Relaxed structures from a DFT study of interstitial Au at the perfect 60° dislocation in Si (Fd-3m)

They can include metastable forms and reference structures, such as a clean host or a free molecule. Learned potentials proposed many of the starting structures, and made any amorphous part.

The defect in the dipole's cell (AuSi576, charge -1), relaxed in r2SCAN:
577
Lattice="18.2425 -18.9558 -1.0481 21.6862 18.9558 0.6063 0 0 15.3992" pbc="T T T"
Si 23.81 -0.408 -0.167
Si 25.962 0.421 -0.165
Si 17.593 -2.757 -0.064
Si 29.858 -1.329 -0.128
Si 19.853 -16.202 0.014
Si 22.131 -15.402 0.025
Si 20.025 -6.718 0.049
Si 22.228 -5.926 0.045
Si 15.45 -3.598 0.006
Si 22.035 -3.561 -0.038
Si 28.501 -3.271 0.01
Si 24.228 -2.755 -0.03
Si 15.587 -15.36 0.077
Si 15.686 -13.028 0.141
Si 22.283 -13.034 0.072
Si 24.551 -12.266 0.111
Si 17.881 -12.223 0.092
Si 17.897 -9.872 0.108
Si 24.579 -9.874 0.105
Si 20.1 -9.077 0.082
Si 13.485 -6.845 0.146
Si 26.791 -6.634 0.107
Si 15.622 -5.952 0.087
Si 11.29 -3.188 0.14
Si 13.531 -9.164 0.177
Si 26.827 -9.056 0.16
Si 29.016 -5.674 0.15
Si 11.333 -9.909 0.343
Si 10.891 -0.938 0.329
Si 31.977 -2.253 0.384
Si 9.122 -6.157 0.479
Si 38.843 -0.419 0.522
Si 6.911 -6.812 0.599
Si 9.138 -3.869 0.586
Si 32.59 -0.033 0.568
Si 34.788 0.574 0.568
Si 35.073 2.873 0.746
Si 4.999 -2.755 0.755
Si 30.828 3.775 0.9
Si 33.025 6.738 0.885
Si 5.452 -0.417 0.969
Si 7.721 0.313 1.036
Si 1.188 0.409 0.978
Si 30.809 6.068 1.005
Si 8.411 2.626 1.133
Si 28.602 9.835 1.132
Si 28.781 2.757 1.169
Si 10.844 3.309 1.34
Si 10.843 5.766 1.293
Si 26.49 6.7 1.277
Si 26.425 9.041 1.277
Si 13.08 9.099 1.31
Si 24.313 13.042 1.344
Si 17.673 5.928 1.429
Si 24.312 5.907 1.382
Si 13.091 6.667 1.356
Si 19.889 6.714 1.424
Si 19.837 9.078 1.398
Si 15.338 9.899 1.375
Si 22.054 9.869 1.371
Si 22.101 12.229 1.394
Si 15.385 12.299 1.378
Si 17.669 13.044 1.417
Si 24.473 15.399 1.418
Si 29.273 0.431 1.464
Si 15.613 2.74 1.492
Si 22.311 2.741 1.529
Si 17.822 3.56 1.509
Si 24.473 3.558 1.458
Si 17.857 15.412 1.472
Si 20.146 16.197 1.481
Si 13.959 -0.451 1.675
Si 20.5 -0.409 1.726
Si 16.093 0.399 1.661
Si 22.677 0.396 1.731
Si 18.713 -3.565 1.88
Si 14.355 -2.804 1.926
Si 20.887 -2.758 1.869
Si 27.124 -0.335 1.856
Si 16.574 -16.222 1.985
Si 18.801 -15.397 1.958
Si 18.948 -13.036 2.009
Si 21.18 -12.24 2.001
Si 21.209 -9.875 2.008
Si 16.794 -9.091 2.04
Si 23.439 -9.089 2.023
Si 16.721 -6.74 2.014
Si 23.376 -6.716 1.984
Si 18.9 -5.924 1.968
Si 25.599 -5.903 2.023
Si 12.351 -3.916 2.045
Si 25.367 -3.54 1.977
Si 14.601 -12.248 2.077
Si 14.614 -9.917 2.101
Si 27.968 -9.89 2.102
Si 30.2 -6.536 2.104
Si 12.423 -6.199 2.123
Si 27.54 -2.661 2.054
Si 32.505 -5.8 2.229
Si 10.231 -9.183 2.304
Si 32.703 -3.403 2.317
Si 10.22 -6.881 2.364
Si 35.05 -2.723 2.375
Si 5.866 -5.984 2.546
Si 8.121 -2.959 2.544
Si 35.62 -0.4 2.487
Si 37.866 0.39 2.49
Si 31.382 0.722 2.468
Si 5.94 -3.655 2.646
Si 34.015 3.644 2.7
Si 10.842 -0.904 2.772
Si 31.808 2.981 2.814
Si 34.082 5.964 2.79
Si 2.223 -0.408 2.905
Si 4.504 0.402 2.939
Si 8.568 -0.676 2.955
Si 4.975 2.743 2.997
Si 29.725 6.79 2.969
Si 29.695 9.096 3.03
Si 7.315 3.473 3.061
Si 7.429 5.867 3.092
Si 27.743 3.517 3.205
Si 27.602 5.885 3.17
Si 9.713 6.625 3.193
Si 25.332 9.875 3.195
Si 11.95 9.964 3.203
Si 25.356 12.212 3.245
Si 12.146 2.639 3.318
Si 14.281 5.901 3.3
Si 16.516 6.715 3.34
Si 23.202 6.711 3.303
Si 16.477 9.098 3.306
Si 23.144 9.065 3.284
Si 18.722 9.873 3.322
Si 18.775 12.242 3.337
Si 21.021 13.029 3.331
Si 25.577 2.778 3.402
Si 14.388 3.515 3.378
Si 21.173 3.558 3.432
Si 21.01 5.916 3.352
Si 21.21 15.39 3.395
Si 23.455 16.209 3.373
Si 12.672 0.315 3.501
Si 18.983 2.759 3.455
Si 17.195 -0.413 3.63
Si 19.356 0.41 3.622
Si 23.857 -0.402 3.695
Si 26.016 0.471 3.731
Si 22.021 -3.56 3.831
Si 17.601 -2.759 3.796
Si 19.863 -16.197 3.872
Si 15.514 -15.422 3.918
Si 22.135 -15.392 3.878
Si 22.288 -13.025 3.924
Si 17.857 -12.249 3.942
Si 20.092 -9.086 3.932
Si 20.023 -6.723 3.898
Si 15.624 -5.952 3.943
Si 22.229 -5.924 3.898
Si 15.461 -3.597 3.853
Si 11.209 -3.005 3.851
Si 24.213 -2.75 3.865
Si 15.651 -13.07 3.982
Si 24.556 -12.258 3.96
Si 17.885 -9.89 3.959
Si 24.589 -9.865 3.956
Si 26.842 -9.059 4.013
Si 26.817 -6.636 3.965
Si 29.071 -5.738 4.028
Si 29.036 -3.299 3.953
Si 13.541 -9.182 4.058
Si 13.501 -6.873 4.051
Si 11.337 -9.905 4.201
Si 31.52 -2.614 4.214
Si 9.129 -6.111 4.315
Si 32.226 -0.32 4.341
Si 6.919 -6.781 4.439
Si 9.128 -3.81 4.407
Si 38.876 -0.428 4.399
Si 34.528 0.419 4.387
Si 5.026 -2.759 4.62
Si 34.977 2.752 4.587
Si 33.026 6.746 4.747
Si 1.191 0.414 4.836
Si 30.818 3.795 4.798
Si 5.558 -0.431 4.859
Si 30.811 6.087 4.873
Si 7.896 0.29 4.973
Si 8.446 2.631 4.993
Si 28.602 9.865 4.975
Si 10.85 5.772 5.146
Si 26.465 6.759 5.065
Si 26.415 9.087 5.09
Si 10.861 3.317 5.198
Si 24.305 5.927 5.226
Si 13.095 6.673 5.202
Si 13.08 9.106 5.152
Si 19.837 9.079 5.246
Si 15.338 9.903 5.217
Si 22.056 9.87 5.217
Si 22.103 12.23 5.244
Si 15.379 12.303 5.214
Si 24.322 13.032 5.198
Si 15.599 2.743 5.336
Si 28.738 2.917 5.26
Si 24.458 3.578 5.31
Si 17.668 5.927 5.278
Si 19.887 6.714 5.273
Si 17.669 13.038 5.265
Si 17.877 15.403 5.334
Si 24.489 15.393 5.279
Si 20.158 16.191 5.339
Si 22.3 2.755 5.369
Si 17.814 3.558 5.356
Si 13.819 -0.494 5.494
Si 15.979 0.391 5.492
Si 20.508 -0.406 5.561
Si 22.671 0.41 5.556
Si 18.71 -3.569 5.739
Si 20.881 -2.756 5.729
Si 27.233 -0.319 5.691
Si 16.549 -16.228 5.826
Si 18.787 -15.402 5.804
Si 23.395 -6.699 5.834
Si 18.906 -5.927 5.819
Si 12.272 -3.742 5.806
Si 25.5 -3.503 5.786
Si 14.349 -2.804 5.76
Si 27.757 -2.635 5.847
Si 18.942 -13.04 5.858
Si 14.606 -12.274 5.93
Si 21.178 -12.238 5.851
Si 21.214 -9.869 5.858
Si 16.795 -9.094 5.89
Si 23.449 -9.078 5.873
Si 16.727 -6.741 5.864
Si 12.374 -6.066 5.938
Si 25.628 -5.882 5.872
Si 14.627 -9.95 5.959
Si 27.972 -9.897 5.958
Si 30.218 -6.587 5.982
Si 10.235 -9.151 6.148
Si 32.514 -5.851 6.101
Si 32.64 -3.465 6.149
Si 10.212 -6.849 6.205
Si 35.006 -2.744 6.205
Si 35.541 -0.417 6.303
Si 37.817 0.387 6.317
Si 31.416 0.656 6.287
Si 5.884 -5.977 6.402
Si 8.187 -2.957 6.416
Si 29.122 0.845 6.406
Si 5.989 -3.645 6.509
Si 34.026 3.629 6.548
Si 34.086 5.953 6.639
Si 2.216 -0.412 6.741
Si 31.838 2.943 6.654
Si 4.473 0.411 6.752
Si 4.979 2.746 6.841
Si 29.711 6.841 6.818
Si 8.776 -0.732 6.912
Si 7.318 3.485 6.902
Si 7.429 5.875 6.939
Si 29.698 9.138 6.876
Si 27.514 6.129 7.026
Si 9.713 6.624 7.045
Si 27.588 3.845 7.062
Si 23.146 9.073 7.135
Si 11.959 9.934 7.068
Si 25.345 9.858 7.055
Si 25.373 12.204 7.099
Si 12.15 2.609 7.178
Si 25.556 2.788 7.244
Si 14.386 3.507 7.232
Si 14.278 5.897 7.152
Si 21.012 5.921 7.201
Si 16.513 6.714 7.19
Si 23.203 6.724 7.154
Si 16.473 9.098 7.155
Si 18.72 9.868 7.173
Si 18.769 12.236 7.189
Si 21.017 13.021 7.182
Si 23.447 16.204 7.22
Si 18.979 2.764 7.301
Si 21.17 3.562 7.281
Si 21.207 15.38 7.251
Si 17.175 -0.408 7.438
Si 12.741 0.291 7.426
Si 19.343 0.413 7.442
Si 23.8 -0.396 7.511
Si 25.949 0.442 7.514
Si 17.57 -2.753 7.631
Si 19.858 -16.205 7.715
Si 22.136 -15.402 7.725
Si 20.029 -6.719 7.748
Si 22.237 -5.919 7.744
Si 15.434 -3.595 7.704
Si 22.068 -3.554 7.658
Si 24.278 -2.734 7.675
Si 15.513 -15.428 7.772
Si 15.651 -13.078 7.839
Si 22.288 -13.031 7.772
Si 24.557 -12.262 7.811
Si 17.855 -12.249 7.791
Si 17.887 -9.889 7.807
Si 24.592 -9.866 7.807
Si 20.095 -9.082 7.781
Si 13.485 -6.837 7.844
Si 26.828 -6.631 7.818
Si 15.62 -5.948 7.785
Si 29.071 -3.283 7.841
Si 11.29 -3.182 7.841
Si 13.534 -9.154 7.876
Si 26.845 -9.057 7.865
Si 29.082 -5.734 7.884
Si 11.337 -9.886 8.043
Si 10.892 -0.933 8.032
Si 31.537 -2.613 8.077
Si 9.121 -6.148 8.181
Si 38.852 -0.429 8.233
Si 32.255 -0.312 8.212
Si 34.54 0.404 8.247
Si 6.909 -6.797 8.302
Si 9.137 -3.861 8.287
Si 34.983 2.739 8.437
Si 5.008 -2.761 8.454
Si 30.811 3.836 8.603
Si 33.03 6.766 8.583
Si 5.461 -0.422 8.671
Si 7.727 0.31 8.736
Si 1.195 0.403 8.683
Si 30.817 6.12 8.701
Si 8.416 2.623 8.833
Si 28.595 9.854 8.837
Si 29.063 0.887 8.869
Si 28.65 3.139 8.974
Si 10.847 3.306 9.041
Si 10.845 5.761 8.994
Si 26.45 6.778 9.01
Si 13.083 9.087 9.014
Si 26.404 9.098 8.991
Si 24.319 13.028 9.043
Si 17.671 5.935 9.129
Si 24.293 5.93 9.08
Si 13.095 6.659 9.057
Si 19.89 6.715 9.125
Si 19.838 9.078 9.098
Si 15.341 9.887 9.079
Si 22.056 9.867 9.071
Si 22.102 12.225 9.094
Si 15.384 12.282 9.088
Si 17.666 13.032 9.121
Si 24.485 15.386 9.117
Si 15.613 2.745 9.191
Si 22.29 2.755 9.222
Si 17.821 3.566 9.209
Si 24.446 3.582 9.159
Si 17.838 15.399 9.181
Si 20.137 16.188 9.185
Si 13.958 -0.447 9.376
Si 20.477 -0.406 9.402
Si 16.092 0.404 9.363
Si 22.644 0.409 9.4
Si 20.863 -2.757 9.535
Si 27.161 -0.279 9.466
Si 18.79 -15.399 9.647
Si 18.695 -3.568 9.56
Si 25.499 -3.487 9.633
Si 14.35 -2.8 9.627
Si 16.557 -16.232 9.673
Si 18.945 -13.038 9.703
Si 21.179 -12.235 9.696
Si 21.216 -9.867 9.705
Si 16.788 -9.098 9.736
Si 23.45 -9.074 9.72
Si 16.716 -6.746 9.709
Si 23.398 -6.695 9.68
Si 18.893 -5.927 9.661
Si 25.629 -5.871 9.716
Si 12.348 -3.912 9.746
Si 27.748 -2.594 9.701
Si 14.586 -12.261 9.77
Si 14.608 -9.927 9.796
Si 27.971 -9.903 9.809
Si 30.213 -6.589 9.84
Si 12.424 -6.194 9.822
Si 10.232 -9.17 10.004
Si 32.506 -5.844 9.962
Si 32.617 -3.454 10.032
Si 31.187 0.714 10.03
Si 10.221 -6.871 10.065
Si 34.992 -2.741 10.067
Si 8.124 -2.958 10.249
Si 35.548 -0.417 10.16
Si 37.817 0.386 10.164
Si 5.866 -5.982 10.254
Si 5.943 -3.654 10.351
Si 33.987 3.616 10.372
Si 10.845 -0.903 10.477
Si 31.784 2.943 10.468
Si 34.069 5.944 10.476
Si 2.235 -0.414 10.603
Si 4.512 0.399 10.638
Si 8.571 -0.676 10.659
Si 4.979 2.74 10.696
Si 29.718 6.814 10.672
Si 29.696 9.115 10.732
Si 7.317 3.47 10.76
Si 7.43 5.863 10.792
Si 27.561 5.997 10.913
Si 9.713 6.616 10.895
Si 11.956 9.932 10.92
Si 25.327 9.885 10.927
Si 12.148 2.638 11.021
Si 27.677 3.671 11.016
Si 14.283 5.901 11.006
Si 16.518 6.715 11.046
Si 23.198 6.714 11.015
Si 16.477 9.099 11.017
Si 23.142 9.067 10.992
Si 18.724 9.869 11.026
Si 18.775 12.237 11.042
Si 25.355 12.218 10.961
Si 21.024 13.023 11.032
Si 25.552 2.801 11.091
Si 14.391 3.514 11.082
Si 21.169 3.56 11.139
Si 21.007 5.918 11.058
Si 21.22 15.383 11.088
Si 23.464 16.201 11.067
Si 12.676 0.316 11.205
Si 18.981 2.761 11.155
Si 17.2 -0.412 11.328
Si 23.817 -0.391 11.334
Si 19.363 0.412 11.319
Si 25.964 0.479 11.342
Si 15.462 -3.598 11.549
Si 21.998 -3.564 11.47
Si 17.603 -2.758 11.488
Si 24.176 -2.745 11.466
Si 19.857 -16.198 11.559
Si 15.505 -15.422 11.604
Si 22.131 -15.394 11.57
Si 22.285 -13.027 11.619
Si 17.854 -12.25 11.636
Si 20.089 -9.088 11.626
Si 20.018 -6.725 11.589
Si 15.624 -5.953 11.64
Si 22.221 -5.927 11.584
Si 11.212 -3.005 11.557
Si 15.648 -13.07 11.674
Si 24.553 -12.26 11.656
Si 17.883 -9.891 11.653
Si 24.586 -9.869 11.653
Si 26.838 -9.061 11.711
Si 13.501 -6.876 11.748
Si 26.81 -6.641 11.665
Si 29.056 -5.729 11.727
Si 28.998 -3.286 11.712
Si 13.539 -9.185 11.753
Si 11.335 -9.915 11.894
Si 31.48 -2.571 11.949
Si 9.131 -6.11 12.02
Si 32.119 -0.25 11.993
Si 34.46 0.429 12.046
Si 6.921 -6.782 12.146
Si 9.131 -3.809 12.113
Si 38.861 -0.425 12.068
Si 5.026 -2.758 12.323
Si 34.969 2.754 12.264
Si 33.02 6.734 12.435
Si 1.181 0.414 12.516
Si 30.802 3.762 12.457
Si 5.559 -0.431 12.562
Si 30.808 6.056 12.551
Si 7.896 0.29 12.676
Si 8.447 2.631 12.694
Si 28.604 9.862 12.685
Si 28.79 2.706 12.839
Si 10.851 5.77 12.85
Si 26.464 6.77 12.835
Si 26.414 9.095 12.83
Si 10.861 3.316 12.9
Si 24.306 5.92 12.935
Si 13.097 6.668 12.911
Si 13.082 9.099 12.87
Si 15.339 9.902 12.935
Si 22.055 9.868 12.925
Si 22.104 12.228 12.949
Si 15.38 12.304 12.948
Si 24.32 13.036 12.909
Si 15.603 2.739 13.04
Si 24.455 3.569 13.022
Si 17.67 5.923 12.983
Si 19.888 6.71 12.981
Si 19.837 9.076 12.952
Si 17.67 13.039 12.97
Si 17.88 15.405 13.009
Si 24.489 15.395 12.983
Si 20.16 16.192 13.019
Si 22.299 2.75 13.075
Si 17.818 3.554 13.062
Si 13.827 -0.497 13.197
Si 15.989 0.387 13.196
Si 20.527 -0.404 13.258
Si 27.039 -0.34 13.296
Si 22.695 0.408 13.254
Si 18.722 -3.564 13.427
Si 25.283 -3.578 13.401
Si 20.895 -2.755 13.406
Si 27.41 -2.67 13.405
Si 16.551 -16.218 13.514
Si 18.787 -15.403 13.494
Si 21.171 -12.249 13.547
Si 23.356 -6.737 13.527
Si 18.911 -5.921 13.514
Si 12.278 -3.75 13.508
Si 14.357 -2.809 13.463
Si 18.939 -13.043 13.552
Si 14.628 -12.248 13.625
Si 21.198 -9.885 13.554
Si 16.805 -9.082 13.587
Si 23.427 -9.105 13.568
Si 16.733 -6.732 13.561
Si 12.375 -6.076 13.638
Si 25.569 -5.928 13.554
Au 29.249 0.434 13.644
Si 14.639 -9.931 13.655
Si 27.97 -9.888 13.659
Si 30.208 -6.545 13.686
Si 10.234 -9.171 13.845
Si 32.508 -5.788 13.819
Si 32.712 -3.382 13.831
Si 10.212 -6.865 13.905
Si 35.055 -2.717 13.882
Si 35.544 -0.379 13.964
Si 37.82 0.397 13.988
Si 31.576 0.78 14.042
Si 5.884 -5.977 14.106
Si 8.184 -2.958 14.12
Si 5.986 -3.645 14.213
Si 34.082 3.68 14.232
Si 31.898 3.04 14.327
Si 34.113 5.989 14.328
Si 2.202 -0.404 14.432
Si 4.464 0.414 14.447
Si 4.973 2.748 14.537
Si 29.721 6.796 14.51
Si 8.774 -0.733 14.615
Si 7.314 3.488 14.6
Si 7.427 5.877 14.637
Si 29.7 9.102 14.574
Si 27.694 3.626 14.71
Si 27.569 5.96 14.717
Si 9.712 6.63 14.744
Si 23.149 9.067 14.841
Si 25.344 9.864 14.778
Si 11.954 9.96 14.772
Si 25.372 12.209 14.813
Si 12.15 2.606 14.88
Si 25.578 2.755 14.942
Si 14.387 3.503 14.935
Si 14.279 5.892 14.856
Si 21.016 5.913 14.908
Si 16.514 6.709 14.894
Si 23.208 6.714 14.863
Si 16.475 9.093 14.861
Si 18.719 9.869 14.875
Si 18.772 12.238 14.89
Si 21.017 13.025 14.881
Si 21.201 15.386 14.941
Si 23.44 16.212 14.915
Si 18.986 2.756 15.007
Si 21.177 3.552 14.991
Si 17.194 -0.412 15.144
Si 12.741 0.287 15.125
Si 19.367 0.406 15.15
